GdB2 in P6/mmm, (10-11) surface by RPBE → hydrogen adsorption energy calculated with the RPBE functional -1.19 eV
In24GeSi23O72 in P312, No. 149 by r²SCAN → theoretical density 4.78 g/cc, energy above the lowest-energy combination of other phases 79 meV atom⁻¹, cohesive energy (E_coh) 5.45 eV per atom